Computed values

TlCdMnMg4 (P-1) | GGA-PBE | volume: 21.5 Å³/atom